V2PtGa (space group P4/mmm)
functional: r2SCAN+SOC
density of electronic states g(E) within roughly 0.2 eV on either side of the Fermi level: 0.945 states/eV per atom
average band velocity magnitude at E<sub>F</sub>: 3.232 10⁵ m/s

MgScCuPt (space group P4mm)
functional: GGA-PBEsol
density of electronic states g(E) within roughly 0.2 eV on either side of the Fermi level: 0.510 states/eV per atom
orientationally averaged unscreened plasma frequency: 5.963 eV
in-plane Drude plasma frequency: 5.820 eV
intraband plasma energy for polarisation parallel to the c axis: 6.240 eV
ρ<sub>0λ</sub> averaged over transport directions: 9.697 10⁻¹⁶ Ω m²
resistivity–mean free path product in the basal plane: 10.46 10⁻¹⁶ Ω m²

Nb<sub>5</sub>Pd (space group Cmmm), -1% biaxial strain in the (010) plane
functional: HSE
density of electronic states g(E) within roughly 0.2 eV on either side of the Fermi level: 0.639 states/eV per atom
strain energy E<sub>s</sub>: 3.188 meV/atom
mean in-plane normal stress in the tension-positive convention: -2.771 GPa

TiAuZn<sub>2</sub> (space group F-43m)
functional: GGA-PBEsol
density of electronic states g(E) within roughly 0.2 eV on either side of the Fermi level: 0.496 states/eV per atom
average band velocity magnitude at E<sub>F</sub>: 4.042 10⁵ m/s
shear modulus (VRH average): 29.81 GPa
Hill-averaged Young's modulus: 83.41 GPa
elastic constant C<sub>11</sub>: 145.7 GPa
elastic constant C<sub>12</sub>: 134.2 GPa

antiperovskite Sc<sub>3</sub>InN, -2% uniaxial strain along [111]
functional: r2SCAN+D3(BJ)
density of electronic states g(E) within roughly 0.2 eV on either side of the Fermi level: 0.457 states/eV per atom
strain energy E<sub>s</sub>: 4.994 meV/atom
axial stress under uniaxial loading (tensile positive): -4.645 GPa

Mo2RhCu (space group Pmmm)
functional: DFT-LDA
density of electronic states g(E) within roughly 0.2 eV on either side of the Fermi level: 0.676 states/eV per atom
average band velocity magnitude at E<sub>F</sub>: 4.478 10⁵ m/s

Ti2Nb2N3 (space group C2/m)
functional: GGA-PBEsol
density of electronic states g(E) within roughly 0.2 eV on either side of the Fermi level: 0.465 states/eV per atom
shear modulus (VRH average): 133.5 GPa
Hill-averaged Young's modulus: 342.6 GPa
Poisson's ratio ν<sub>H</sub> in the Hill approximation: 0.283
longitudinal wave velocity of the polycrystalline aggregate: 7.976 km s⁻¹
transverse wave speed c<sub>T</sub> in a polycrystalline solid: 4.389 km s⁻¹

YNiHgGe<sub>2</sub> (space group I-4m2)
functional: GGA-PBEsol
density of electronic states g(E) within roughly 0.2 eV on either side of the Fermi level: 0.255 states/eV per atom

ZnSn<sub>4</sub>SeTe<sub>4</sub> (space group I4mm)
functional: SG4
density of electronic states g(E) within roughly 0.2 eV on either side of the Fermi level: 0.174 states/eV per atom

LuAuGe (space group P6<sub>3</sub>mc), +2% uniaxial strain along [1-100]
functional: DFT-LDA
density of electronic states g(E) within roughly 0.2 eV on either side of the Fermi level: 0.193 states/eV per atom

Y<sub>3</sub>Zn<sub>2</sub>Si (space group P4/mmm)
functional: r²SCAN
density of electronic states g(E) within roughly 0.2 eV on either side of the Fermi level: 0.545 states/eV per atom

NbTe<sub>2</sub> (niobium(IV) telluride) (space group R3m)
functional: vdW-DF-cx
density of electronic states g(E) within roughly 0.2 eV on either side of the Fermi level: 0.942 states/eV per atom
average band velocity magnitude at E<sub>F</sub>: 2.463 10⁵ m/s

TiW<sub>2</sub>Nb<sub>3</sub>C<sub>3</sub> (space group R3)
functional: r²SCAN
density of electronic states g(E) within roughly 0.2 eV on either side of the Fermi level: 0.418 states/eV per atom

hexagonal hafnium diboride
functional: DFT-LDA
density of electronic states g(E) within roughly 0.2 eV on either side of the Fermi level: 0.096 states/eV per atom

SrAl3Si (space group I4mm)
functional: LAK
remark: doubtful
density of electronic states g(E) within roughly 0.2 eV on either side of the Fermi level: 0.292 states/eV per atom

BaCdAu<sub>2</sub>Zn (space group F222)
functional: r2SCAN+SOC
density of electronic states g(E) within roughly 0.2 eV on either side of the Fermi level: 0.413 states/eV per atom

RuCoAl2 (space group Cmmm)
functional: HSE
density of electronic states g(E) within roughly 0.2 eV on either side of the Fermi level: 0.235 states/eV per atom

Ga<sub>5</sub>As<sub>2</sub>Sb<sub>3</sub> (space group R3m)
functional: DFT-LDA
density of electronic states g(E) within roughly 0.2 eV on either side of the Fermi level: 0.033 states/eV per atom

MgZrIrCo (space group F-43m), +3% biaxial strain in the (110) plane
functional: HSE12
density of electronic states g(E) within roughly 0.2 eV on either side of the Fermi level: 0.073 states/eV per atom
strain energy E<sub>s</sub>: 28.88 meV/atom
mean in-plane normal stress in the tension-positive convention: 9.471 GPa

AgAl<sub>5</sub> (space group C2/m)
functional: r²SCAN
density of electronic states g(E) within roughly 0.2 eV on either side of the Fermi level: 0.353 states/eV per atom

Ba2MgRh (space group R3m)
functional: SG4
density of electronic states g(E) within roughly 0.2 eV on either side of the Fermi level: 0.948 states/eV per atom
average band velocity magnitude at E<sub>F</sub>: 2.785 10⁵ m/s

Zn4Si (space group Im-3m), on the lattice of Au4Si
functional: HISS
density of electronic states g(E) within roughly 0.2 eV on either side of the Fermi level: 0.275 states/eV per atom

GeV<sub>2</sub>S<sub>4</sub>Se<sub>2</sub> (space group P-3m1)
functional: rVV10+SOC
density of electronic states g(E) within roughly 0.2 eV on either side of the Fermi level: 0.351 states/eV per atom
largest single-site spin moment (m<sub>max</sub>): 1.005 μB
largest magnitude of the atomic orbital moment μ<sub>L</sub>: 0.009 μB

Ta<sub>5</sub>Pt (space group C2/m), +0.75% biaxial strain in the (100) plane
functional: optB88-vdW
density of electronic states g(E) within roughly 0.2 eV on either side of the Fermi level: 0.689 states/eV per atom
strain energy E<sub>s</sub>: 1.882 meV/atom
mean in-plane normal stress in the tension-positive convention: 2.028 GPa

Be<sub>5</sub>Ti (space group P6/mmm)
functional: HSE
density of electronic states g(E) within roughly 0.2 eV on either side of the Fermi level: 0.231 states/eV per atom
shear modulus (VRH average): 139.1 GPa
Hill-averaged Young's modulus: 309.6 GPa
elastic constant C<sub>11</sub>: 290.4 GPa
elastic constant C<sub>12</sub>: 71.82 GPa
elastic constant C<sub>13</sub>: 41.61 GPa

Sr<sub>2</sub>OsGa (space group R3m)
functional: GGA-PBEsol
density of electronic states g(E) within roughly 0.2 eV on either side of the Fermi level: 0.776 states/eV per atom
shear modulus (VRH average): 10.39 GPa
Hill-averaged Young's modulus: 27.71 GPa
elastic constant C<sub>11</sub>: 86.38 GPa
elastic constant C<sub>12</sub>: 47.42 GPa
elastic constant C<sub>13</sub>: 8.48 GPa

TaTi<sub>2</sub>SiC<sub>4</sub> (space group P3m1)
functional: GGA-PBEsol
density of electronic states g(E) within roughly 0.2 eV on either side of the Fermi level: 0.288 states/eV per atom
shear modulus (VRH average): 60.65 GPa
Hill-averaged Young's modulus: 164.5 GPa
elastic constant C<sub>11</sub>: 299.1 GPa
elastic constant C<sub>12</sub>: 131.9 GPa
elastic constant C<sub>13</sub>: 140.2 GPa

TiCu<sub>2</sub>Ge (space group P4/mmm)
functional: r²SCAN
density of electronic states g(E) within roughly 0.2 eV on either side of the Fermi level: 0.570 states/eV per atom
average band velocity magnitude at E<sub>F</sub>: 3.681 10⁵ m/s
orientationally averaged unscreened plasma frequency: 4.333 eV
in-plane Drude plasma frequency: 4.596 eV
intraband plasma energy for polarisation parallel to the c axis: 3.753 eV
ρ<sub>0λ</sub> averaged over transport directions: 12.16 10⁻¹⁶ Ω m²

SnP (tin monophosphide) (space group R3m)
functional: r2SCAN+rVV10
density of electronic states g(E) within roughly 0.2 eV on either side of the Fermi level: 0.042 states/eV per atom

Sc2Cd (space group Cmcm)
functional: HSE
density of electronic states g(E) within roughly 0.2 eV on either side of the Fermi level: 0.756 states/eV per atom

MgAl (space group Pm-3m)
functional: GGA-PBEsol
density of electronic states g(E) within roughly 0.2 eV on either side of the Fermi level: 0.366 states/eV per atom
average band velocity magnitude at E<sub>F</sub>: 13.16 10⁵ m/s

Pd<sub>3</sub>S<sub>2</sub> (space group R32)
functional: r²SCAN
density of electronic states g(E) within roughly 0.2 eV on either side of the Fermi level: 0.362 states/eV per atom
orientationally averaged unscreened plasma frequency: 3.223 eV
in-plane Drude plasma frequency: 3.165 eV
intraband plasma energy for polarisation parallel to the c axis: 3.334 eV
ρ<sub>0λ</sub> averaged over transport directions: 21.98 10⁻¹⁶ Ω m²
resistivity–mean free path product in the basal plane: 22.35 10⁻¹⁶ Ω m²